First-principles data

1. MnPtSSe$_{3}$, free-standing 2D crystal: WC maximum local spin moment 2.982 Bohr magnetons
2. Zr, (10-10) film, about 11 Å thick, with Nb for the outermost Zr: PBE density of states within about 0.2 eV of the Fermi energy 1.616 states/eV per atom
3. sodium wolframate (Fd$\bar{3}$m), neutral Na on the W site (NaW), supercell of 56 atoms: PBEsol total magnetization of the cell 5 Bohr magnetons, maximum local spin moment 1.022 Bohr magnetons
4. Ti2GeSi3 (C2), (100) surface, 8.4 Å film: WC E$_{vac}$ − E$_{F}$ 4.1 eV
5. MnZrO3 (R-3), neutral H interstitial, 40-atom cell: optB86b-vdW total magnetization of the cell 1 Bohr magnetons, maximum local spin moment 4.381 Bohr magnetons
6. cubic zirconium(IV) pyrophosphate (Pa$\bar{3}$), Cl incorporated on the O sublattice (ClO) (next to 2 P), sublattice concentration 1/28: PBEsol total magnetization of the cell 1 Bohr magnetons, maximum local spin moment 0.531 Bohr magnetons
7. ordered Ga$_{0.5}$Al$_{1.5}$O$_{3}$ (R3), Ge incorporated on the Ga sublattice (GeGa), sublattice concentration 1/4: PBEsol total magnetization of the cell 0.997 Bohr magnetons, maximum local spin moment 0.204 Bohr magnetons
8. Ge3Si3N8 (R3), neutral Ge vacancy, 28-atom cell, from the pure elements: PBE (remark: doubtful: it includes the strain energy of another functional's geometry) formation energy E$_{f}$ 7.5 eV
9. HfO$_{6}$Sr$_{2}$Ti (I4/m), neutral vacancy on the Sr sublattice (VSr), supercell size: 40 atoms, reference: pure elements: PBEsol formation energy E$_{f}$ 8.9 eV
10. WTiO4 (Cm): PBE+rVV10L (remark: doubtful: it includes the strain energy of another functional's geometry) E$_{form}$ -2.4 eV/atom
11. Ge$_{2}$Si$_{2}$TiW (F222), (110) facet, slab thickness = 4.1 Å: LDA (remark: doubtful: it includes the strain energy of another functional's geometry) γ$_{surf}$ 2.1 J/m^2
12. FeCoMnNi (P4mm), (110) surface, 8.2 Å film: PBEsol E$_{vac}$ − E$_{F}$ 4.5 eV